With PET-OMat-S (machine-learned potential), we obtain for Ga2Zn2Ca2Ba (R-3m, no. 166) (remark: without LO-TO splitting) a highest zone-center phonon of 191 cm⁻¹. Calculations on AlMnB (C2/m, no. 12) with PET-OMat-S (machine-learned potential) (remark: without LO-TO splitting) yield a highest zone-center phonon of 930 cm⁻¹. With DFT (LDA), we obtain for TlPb2F5 (I4/mmm) (remark: without LO-TO splitting) a highest zone-center phonon of 389 cm⁻¹. With PET-MAD-S 1.6 (machine-learned potential), we obtain for ZnRh3Ca2 (R-3m, no. 166) (remark: without LO-TO splitting) a highest zone-center phonon of 258 cm⁻¹. With SevenNet-l3i5 (machine-learned potential), we obtain for Cd4Au (I4/m, no. 87) (remark: without LO-TO splitting) a highest zone-center phonon of 118 cm⁻¹. Calculations on MnCoHfSi2 (I-4m2) with DFT-PBEsol (remark: without LO-TO splitting) yield a highest zone-center phonon of 485 cm⁻¹. With DFT-r2SCAN, we obtain for Fe2PtNiN (P4/mmm) (remark: without LO-TO splitting) a highest zone-center phonon of 628 cm⁻¹. With MACE-MPA-0 (machine-learned potential), we obtain for Al5Cu2NiIr2 (Cm, no. 8) (remark: without LO-TO splitting) a highest zone-center phonon of 361 cm⁻¹.